DFT results

* UAsSb [P4/nmm]: mBEEF DOS within ~0.4 eV of E_F 1.828 states/eV per atom, maximum spin magnetic moment on a single atom 2.077 μB